According to HSE06, triclinic Cs<sub>2</sub>Sb<sub>2</sub>TeSe<sub>3</sub> (space group P1, triclinic) has a density of 4.103 g/cm³, a mean distance to the closest neighbouring atom of 2.855 Å, a unit-cell edge length a of 7.268 Å, a unit cell dimension b of 7.370 Å, a c-axis length of 7.625 Å and an average distance from the Cs site to its 6 nearest neighbors of 3.788 Å.
According to r2SCAN, trigonal Ti<sub>3</sub>PO<sub>2</sub> (space group P-3m1, trigonal) has a ΔE<sub>f</sub> of -1.96 eV atom⁻¹.
At the HSE06+D3(BJ) level, monoclinic FeV<sub>2</sub>S<sub>6</sub> (space group C2/m, monoclinic) (remark: doubtful) shows an electronic DOS in a window of about ±0.2 eV centered on the Fermi energy of 0.090 states/eV per atom.
According to LDA, an isolated sheet of MgI<sub>2</sub> has an ionization potential (IP) of 6.49 eV.
At the HSE06 level, ZrB12 (space group Fm-3m) (-1.2% biaxial strain in the (111) plane) shows an electronic DOS in a window of about ±0.4 eV centered on the Fermi energy of 0.085 states/eV per atom, an E<sub>strained</sub> − E<sub>unstrained</sub> of 4.711 meV atom⁻¹ and a mean in-plane stress (negative in compression) of -8.384 GPa.
According to HSE06+D3(BJ), orthorhombic Ga<sub>2</sub>B<sub>4</sub>N<sub>3</sub>As<sub>3</sub> (space group Amm2, orthorhombic) (remark: doubtful: it includes the strain energy of another functional's geometry) has a ΔE<sub>f</sub> of 0.12 eV atom⁻¹.
At the r2SCAN level, tetragonal Sr<sub>4</sub>Hf<sub>3</sub>RuO<sub>12</sub> (space group P4/mmm, tetragonal) (on the lattice of Ba4Hf3RuO12) shows an electronic DOS in a window of about ±0.4 eV centered on the Fermi energy of 0.110 states/eV per atom, a spin polarization P close to the Fermi level of -74.78 % and a maximum site-projected spin moment of 1.622 μB.
According to MACE-MPA-0 (machine-learned potential), monoclinic BaTa<sub>2</sub>Se<sub>2</sub>S<sub>4</sub> (space group Cm, monoclinic) (at 1 GPa) has a V/N of 27.6 Å³/atom.